crystal, system, functional, remark, result
"MeOH adsorbed on Si(111), with one CH3 on each top Si atom", "coverage 0.87 per nm², intact", HSE06-D3//r2SCAN+rVV10, not checked against measurements, adsorption energy (negative if bound) -0.18 eV
SO2 on hydroxylated monoclinic ZrO2(-111) with 4.5 bridging OH per nm², "coverage 0.75 per nm², intact", HSE06-D3//r2SCAN+rVV10, not checked against measurements; a bond of the surface opens, adsorption energy (negative if bound) -2.05 eV
"Br2 adsorbed on hydroxylated monoclinic HfO2(-111), with 2.3 terminal OH and 2.3 bridging OH per nm²", "coverage 0.76 per nm², intact", r2SCAN+rVV10, not checked against measurements, adsorption energy (negative if bound) -0.93 eV
"adsorbed H2Se on hydroxylated anatase-TiO2(001), 4.7 terminal OH/nm²", "coverage 0.78 per nm², intact", ωB97M-V//r2SCAN+rVV10, not checked against measurements; the real surface's reconstruction is left out, adsorption energy (negative if bound) -0.35 eV
CH3I adsorbed on Si-terminated NbSi2(10-12), -, RPBE//rev-vdW-DF2, the same calculation in rev-vdW-DF2 missed its lab check, "adsorption energy (negative if bound) -0.07 eV; formation energy (against CH4(g), HI(g) and H2(g)) 0.66 eV"
atomic F adsorbed on Si-terminated hexagonal MoSi2(10-11), -, optB88-vdW//rev-vdW-DF2, the same calculation in rev-vdW-DF2 missed its lab check, adsorption energy (negative if bound) -5.12 eV; formation energy (against HF(g) and H2(g)) -1.32 eV
SF6 adsorption complex on an isolated two-dimensional WSe2 single layer, "coverage 0.66 per nm², intact", r2SCAN+rVV10, not checked against measurements, adsorption energy (negative if bound) -0.22 eV
O3 on the (111) surface of rhodium precovered with 2.0 CH2CHCH2 species per nm², 1.01 nm² cell, optB88-vdW//rev-vdW-DF2, "the same calculation in rev-vdW-DF2 missed its lab check on clean surfaces; a stray imaginary mode, so a lower structure may lie near; an adsorbed state may be short-lived; it may split as it lands", adsorption energy (negative if bound) -2.99 eV
SiH3Br adsorbed on C49 TiSi2(021) with Si termination (a < c < b setting), -, optB88-vdW//rev-vdW-DF2, "the same calculation in rev-vdW-DF2 missed its lab check; some starts fell apart, so it may be short-lived", "adsorption energy (negative if bound) -0.34 eV; formation energy (against SiH4(g), HBr(g) and H2(g)) -1.10 eV"
RuCp2 adsorbed on β-Si3N4(0001) with 6.0 NH2 and 6.0 NH per nm², "coverage 0.67 per nm², intact", r2SCAN+rVV10, not checked against measurements, adsorption energy (negative if bound) -0.56 eV
SF4 on α-cristobalite SiO2(101) with 4.9 single silanols per nm², "coverage 0.61 per nm², intact", RPBE-D3//r2SCAN+rVV10, the same calculation in r2SCAN+rVV10 missed its lab check, adsorption energy (negative if bound) -0.36 eV
Zn(C2H5)F adsorbed on the Mo(110) surface, -, r2SCAN+rVV10//rev-vdW-DF2, "the same calculation in rev-vdW-DF2 missed its lab check; some starts fell apart, so it may be short-lived", "adsorption energy (negative if bound) -2.20 eV; formation energy (against Zn(s), CH4(g), HF(g) and H2(g)) -0.10 eV"
"NO on hydroxylated wurtzite ZnO (10-10) with 3.0 on-top OH, 3.0 bridging OH and 3.0 co-adsorbed H2O molecules per nm²", "coverage 0.75 per nm², intact", r2SCAN+rVV10, not checked against measurements, adsorption energy (negative if bound) -0.25 eV
"acetic acid adsorbed on fluorinated bixbyite Y2O3(111), with 3.1 bridging F per nm²", "coverage 0.52 per nm², intact", ωB97M-V//r2SCAN+rVV10, "not checked against measurements; at best metastable, as a reacted form is lower in r2SCAN+rVV10", adsorption energy (negative if bound) -1.37 eV
adsorbed SiF4 on β-Ga2O3(010) after fluorination to 2.9 terminal plus 8.7 bridging F per nm², "coverage 0.73 per nm², intact", r2SCAN+rVV10, "not checked against measurements; the surface is metastable, as it has a lower form", adsorption energy (negative if bound) -0.80 eV
W(CO)6 on clean TiN(100), "coverage 0.86 per nm², intact", r2SCAN+rVV10, this method missed its lab check, adsorption energy (negative if bound) -1.70 eV
Al(N(CH3)2)2(Me-amd) adsorbed on Al-terminated RuAl(100), "Me-amd: N,N'-dimethylacetamidinate", optB88-vdW//rev-vdW-DF2, the same calculation in rev-vdW-DF2 missed its lab check, "adsorption energy (negative if bound) -3.00 eV; formation energy (against Al(s), CH4(g), NH3(g) and H2(g)) 3.30 eV"
CH4 adsorbed on the Co(0001) surface, -, RPBE//rev-vdW-DF2, the same calculation in rev-vdW-DF2 missed its lab check, adsorption energy (negative if bound) 0.06 eV
"O3-adsorbed hydroxylated α-Al2O3 (0001) surface, 15.3 bridging OH groups/nm²", "coverage 0.73 per nm², intact", HSE06-D3//r2SCAN+rVV10, "not checked against measurements; the gap nearly closes, so it's sensitive to the cell and method", adsorption energy (negative if bound) -0.26 eV
SiH3(NMe2) adsorbed on bare rutile SnO2(110), "coverage 0.78 per nm², intact", ωB97M-V//r2SCAN+rVV10, "not checked against measurements; depends on the slab's thickness; at best metastable, as a reacted form is lower in r2SCAN+rVV10", adsorption energy (negative if bound) -1.83 eV
AlH2(acac)/Ir(111), acac: acetylacetonate, RPBE//rev-vdW-DF2, the same calculation in rev-vdW-DF2 missed its lab check; a bond is so stretched that an adsorbate may be little more than its pieces, "adsorption energy (negative if bound) -2.73 eV; formation energy (against Al(s), CH4(g), H2O(g) and H2(g)) 2.45 eV"
NH3 on clean In0.5Ga0.5As(110), "coverage 0.69 per nm², intact", r2SCAN+rVV10, this method missed its lab check; the alloy is an ordered stand-in, adsorption energy (negative if bound) -1.29 eV
As(OEt)3 adsorbed on bare Cu(111), "coverage 0.67 per nm², intact", vdW-DF2, "the same calculation in r2SCAN+rVV10 missed its lab check; at best metastable, as a reacted form is lower in r2SCAN+rVV10", adsorption energy (negative if bound) -0.77 eV
N2H4 adsorbed on the Ru(0001) surface with 1.9 preadsorbed EtCp ligands per nm², 1.59 nm² cell, r2SCAN+rVV10//rev-vdW-DF2, the same calculation in rev-vdW-DF2 missed its lab check on clean surfaces, adsorption energy (negative if bound) -1.27 eV